We ran DFT (LDA) on CuAu (Pmma, #51) (remark: doubtful: it includes the strain energy of another functional's geometry) and found that its total energy with respect to the I41/amd structure is -22.41 meV per atom.

We ran N12 on InPO4 (I-4, #82) and found that its total energy with respect to the I41/amd structure is -0.180 meV per atom.

When scheelite-type VYO4 is calculated with RPA@r2SCAN, the total energy with respect to the I41/amd structure is 14.62 meV per atom.

We ran PBEsol+D3(BJ) on SrSi2 (P-3m1, #164) (remark: doubtful: it includes the strain energy of another functional's geometry) and found that its total energy with respect to the I41/amd structure is 26.73 meV per atom.